{"compound": "silicon", "system": "substitutional As, charge +1, no free-carrier scattering, 1e20 defects/cm³", "method": "HSE06 (partly with r²SCAN force constants) + T-matrix and Boltzmann transport", "remark": "the same calculation in r2SCAN missed its lab check on dopants that give free carriers", "phonon thermal conductivity at 300 K with mean free paths limited to 20 nm by boundary scattering [W m⁻¹ K⁻¹]": 14.7, "phonon thermal conductivity at 300 K with mean free paths limited to 100 nm by boundary scattering [W m⁻¹ K⁻¹]": 30.7, "phonon thermal conductivity at 300 K with mean free paths limited to 1000 nm by boundary scattering [W m⁻¹ K⁻¹]": 53.0}
{"compound": "a-SiO2 with an OH site density of 4.1 sites/nm²", "system": "reaction [C2H3O2]* + Mo(NMe2)4 → NMe2* + [C2H3O2]Mo(NMe2)3 (Mo(NMe2)4 = tetrakis(dimethylamido)molybdenum) at a full inhibitor layer of acetic acid (bound by AcOH + OH* → C2H3O2* + H2O; 3.4 per nm²), 1.45 nm² cell, gas at 10 Pa", "method": "transition-state theory on HSE06-D3(BJ)//r²SCAN+rVV10", "remark": "not checked against measurements; an unconfirmed saddle; one patch of a glass that a learned potential made; the slab has a lower form; with estimated vibrations", "log10 of the net rate per site in s⁻¹ at 150 °C, ignoring competing reactions": -6.9, "log10 of the net rate per site in s⁻¹ at 250 °C, ignoring competing reactions": -6.6, "log10 of the net rate per site in s⁻¹ at 350 °C, ignoring competing reactions": -6.3}
{"compound": "La-Ru-Pb compound La5RuPb3", "space_group": "P6_3/mcm, hexagonal", "system": "r2SCAN structure", "method": "r²SCAN", "⟨vF⟩ [×10⁵ m/s]": 2.31}
{"compound": "CH/Cu(111) adsorption system", "method": "RPBE//rev-vdW-DF2", "remark": "the same calculation in rev-vdW-DF2 missed its lab check", "formation energy w.r.t. CH4(g) + H2(g) [eV]": 2.80}
{"compound": "Ti(NMe2)4 adsorbed on bare Ru(0001)", "system": "coverage 0.99 per nm², intact", "method": "r²SCAN+rVV10", "adsorbate net charge from Bader analysis [e]": -0.11, "ΔΦ [eV]": -1.94}
{"compound": "isolated neutral Os–Au atom pair", "system": "lowest electronic state found, classical scattering by the repulsive part of the potential, Au striking Os at rest, by laboratory energy", "method": "scalar-relativistic r²SCAN", "remark": "not checked against measurements", "elastic stopping cross section at 204 eV [eV Å²]": 564, "elastic stopping cross section at 611 eV [eV Å²]": 1140, "elastic stopping cross section at 2035 eV [eV Å²]": 2300, "elastic stopping cross section at 6106 eV [eV Å²]": 4050}
{"compound": "Hf3Te2 (hafnium telluride)", "space_group": "I4/mmm, tetragonal", "system": "r2SCAN structure", "method": "HSE06 + Boltzmann transport with a constant mean free path", "remark": "not checked against measurements; without dispersion, so weakly bound layers or chains may lie too far apart", "three-axis average of the transverse orbital MR at a field-mean free path product of 100 T nm [%]": 0.96, "three-axis average of the transverse orbital MR at a field-mean free path product of 1000 T nm [%]": 38, "orbital Δρ/ρ (B ∥ I, three-axis average, Bℓ = 100 T nm) [%]": 0.28, "orbital Δρ/ρ (B ∥ I, three-axis average, Bℓ = 1000 T nm) [%]": 12}
{"compound": "titanium disilicide", "space_group": "Cmcm, orthorhombic", "system": "H interstitial, another low site, H next to 2 Si and 2 Ti, 1.56 Å from the nearest ideal Si site", "method": "r²SCAN", "remark": "not checked against measurements", "ZPE-uncorrected site energy measured from the r2SCAN-preferred hydrogen site (coordination of 2 Si and 2 Ti) [eV]": 0.06}
{"compound": "a-Al2O3 overlayer on an a-InGa3Zn2O8 underlayer", "system": "interface 2", "method": "r²SCAN", "remark": "one small model of the interface; the same calculation in HSE06 missed its lab check", "VB offset (positive when the VBM of a-InGa3Zn2O8 lies above that of a-Al2O3) [eV]": -0.34, "conduction band edge offset between amorphous InGa3Zn2O8 and amorphous Al2O3 (positive when the InGa3Zn2O8 edge is lower) [eV]": 3.00}
{"compound": "Ta2AlC (tantalum aluminum carbide)", "space_group": "P6_3/mmc, hexagonal", "system": "Ru diffusion by exchange with a vacancy, on Al's site, paired with a vacancy of Al", "method": "r²SCAN", "remark": "this method missed its lab check", "Ea for diffusion at constant cv [eV]": 1.03}
{"compound": "the reaction CH3CCH* → CH3CC* + H* on Ir(111)", "method": "optB88-vdW//rev-vdW-DF2", "remark": "the same calculation in rev-vdW-DF2 missed its lab check", "activation barrier relative to the adsorbed reactant [eV]": 1.32, "transition-state level on the energy profile, with the gas-phase reactant as zero [eV]": -1.58}
{"compound": "amorphous gallium zinc oxide with an atomic Ga:Zn ratio of 1:1", "system": "Zn atom (neighbours O at 1.90, 1.95, 2.02 and 2.02 Å; nearest metal Ga at 2.81 Å; 2.21 Å from the defect) at an O vacancy (charge +2; the missing O was bonded to 1 Ga and 2 Zn; nearest metals Ga at 1.8 Å, Zn at 2.1 Å, Zn at 2.2 Å, Ga at 3.2 Å and Zn at 3.5 Å)", "method": "LAK on r²SCAN geometries", "remark": "such values missed their lab check; a learned potential made the glass", "⁶⁷Zn NMR quadrupolar coupling parameter C_Q [MHz]": -15.8, "electric field gradient asymmetry parameter": 0.88}